## Ca4SSe3 (space group P4/mmm)
r²SCAN results
frequency of the lowest Γ-point optical mode (negative values denote imaginary frequencies): 66.76 cm-1
mean phonon thermal conductivity κ_ph at a temperature of 300 K: 11.81 W m⁻¹ K⁻¹
κ_L perpendicular to c at 300 K: 13.15 W m⁻¹ K⁻¹
c-axis lattice thermal conductivity at 300 K: 9.133 W m⁻¹ K⁻¹
isotropic average of the lattice thermal conductivity tensor at 300 K in the absence of isotopic disorder: 12.55 W m⁻¹ K⁻¹

## wurtzite boron phosphide, +2.25% (11-20) biaxial strain, out-of-plane dimension fixed
GGA-PBEsol results
frequency of the lowest Γ-point optical mode (negative values denote imaginary frequencies): 213.6 cm-1